DFT results

Crystal; Case; Theory; Remark; Polarisation switching barrier [meV per 4-atom cell]
SnS-type Janus monolayer SnSiTe2 having Si–Te atoms on the top face and Sn–Te atoms on the bottom face; homogeneous polarization reversal with the lattice held fixed; HSE06 on r2SCAN+rVV10 geometries; "not checked against measurements; not at this method's own saddle"; 198.60
single layer Si2SeTe of SnS type (upper: Si and Se, lower: Si and Te); homogeneous polarization reversal with the lattice held fixed; GGA-PBEsol; "not checked against measurements; the gap closes away from the polar form, so it's sensitive to the k-mesh"; 43.98